First-principles data

formula & symmetry & system & functional & remark & ionization potential [eV] \\
\hline
monoclinic InGa$_3$Te$_2$Se$_2$ & Cm & free-standing 2D crystal, thickness 1 layer & LDA & doubtful & 5.50 \\
tetragonal Pb$_5$S$_3$Se$_2$ & I4/mmm & (110) surface plane, 6.0 Å thick & HSE06 & - & 4.72 \\
tetragonal Cu$_2$AlBS$_4$ & I$\bar{4}$ & (100) surface plane, 7.6 Å thick & LDA & - & 5.68 \\
orthorhombic CsVO$_3$ & Pbcm & (010) surface plane, 6.1 Å thick & PBEsol & - & 5.97 \\
MgPbSe2 & R3m & (11-20) surface, 10.0 Å film & sX-LDA & - & 5.28 \\
tetragonal Rb$_2$NaZrOF$_5$ & I4mm & (100) surface plane, 9.2 Å thick & HSE06 & - & 7.33 \\
monoclinic HfZrS$_2$Se$_2$ & Cm & free-standing 2D crystal, thickness 1 layer & r²SCAN+D3(BJ) & - & 6.19 \\
monoclinic WMoS$_2$Te$_2$ & Pm & free-standing 2D crystal, thickness 1 layer & TASK & doubtful & 5.87 \\
monoclinic ZnSnPSb & Cc & (010) surface plane, 4.2 Å thick & HISS & - & 5.58 \\
Pd$_2$GeO$_6$ & - & neutral oxygen vacancy (V$_{\mathrm{O}}$) (next to 3 Pd) in a sheet, 27-atom host supercell & LDA & doubtful & 7.98 \\
HfZr$_2$S$_3$Se$_3$ & - & neutral zirconium vacancy (V$_{\mathrm{Zr}}$) (site 2 of 2) in a sheet, 27-atom host supercell & LDA & doubtful & 6.50 \\
tetragonal Rb$_2$CdF$_2$Cl$_2$ & I4/mmm & (100) surface plane, 6.9 Å thick & HISS & - & 7.37 \\
monoclinic Hf$_5$SSe$_8$Te & Cm & free-standing 2D crystal, thickness 1 layer & HSE06+D3 & - & 5.94 \\
In$_4$Se$_3$S & - & gallium-for-indium substitution (Ga$_{\mathrm{In}}$) (site 1 of 4) in a sheet, with 12.5% gallium & PBEsol+D3(BJ) & - & 5.99 \\
SiS$_2$ & - & (010)-oriented slab, thickness of about 12 Å, with substitution of the outermost S by Se & HISS & - & 7.31 \\
monoclinic BaSbSe$_2$F & P2$_1$/c & free-standing 2D crystal, thickness 1 layer & r²SCAN+D3(BJ) & - & 5.82 \\
monoclinic ZrSnSe$_4$ & P2/c & free-standing 2D crystal, 2-layer & rev-vdW-DF2 & - & 6.14 \\
Ca$_2$PbSnO$_6$ & - & (010)-oriented slab, about 12 Å thick, orientation given in the ordered crystal's axes, with selenium in place of the outermost oxygen & rMS-RPBEl & - & 6.34 \\
Bi$_2$Sb$_4$SeTe$_8$ & - & free-standing 2D crystal & SG4 & doubtful & 4.96 \\
tetragonal Li$_2$HgSiSe$_4$ & I$\bar{4}$2m & (100) surface plane, 5.7 Å thick & LDA & - & 5.17 \\
orthorhombic Cu$_2$SiO$_3$ & Cmc2$_1$ & (110) surface plane, 4.7 Å thick & r²SCAN & - & 6.00 \\
YScIn2N4 & P4mm & (110) surface, 11.7 Å film & HSE12s & - & 4.28 \\
MgTi3O6 & R-3 & (11-20) surface, 7.7 Å film & HISS & - & 5.07 \\
orthorhombic Pb$_5$Se$_2$Te$_3$ & Immm & (100) surface plane, 6.7 Å thick & HISS & doubtful: the cells may differ in a second way, such as a distortion that only some of them made, so their differences needn't come from the stated change & 4.99 \\